Computed values

compound  space group  case  theory  result  experimental value
SbSeI  Pnma, #62  -  r2SCAN+D4  density 5.25 g/cm³  density = 5.8 g/cm³ (single crystal)
potassium sodium iron oxide (KNaFe2O4)  C222_1, #20  -  PBE  volume 15 Å³/atom  -
Y3S2F2  R-3m, #166  -  r2SCAN+rVV10  formation energy -2.9 eV/atom  -
O3-LiFeO2  -  element: Li  r2SCAN+U  energy above rivals once emptied of Li 272 meV per atom  -